Simulation summary

DFT (PBEsol) run on PdGe₂ (Cmce), +3% strain applied along the [001] axis finished: cell volume per atom = 17.3 Å^3/atom
MACE-MPA-0 (machine-learned potential) run on Cr₂V₅Ti (I4/mmm) finished: cell volume per atom = 13.2 Å^3/atom
DFT (PBEsol) run on Al₂Ga₃N₄P (R3m) finished: cell volume per atom = 12.5 Å^3/atom
DFT (PBEsol) run on Ni₇Ti₂ (C2/m) finished: cell volume per atom = 11.5 Å^3/atom